First-principles data

| Crystal | Symmetry | Case | Method | Remark | Result |
|---|---|---|---|---|---|
| MgCd3STe3 | P3m1 | P substituting for S, 1 in 4 | r²SCAN | - | a 4.452 Å; unit-cell edge length c 14.90 Å; mean distance between the dopant and its 4 nearest neighbours 2.537 Å; change in cell volume per atom -0.297 % |
| TiCo3 | P63/mmc | - | r²SCAN | doubtful | a 5.070 Å; unit-cell edge length c 8.308 Å; density 8.068 g cm⁻³; mean nearest-neighbor separation 2.499 Å; minimum distance between any two atoms 2.447 Å |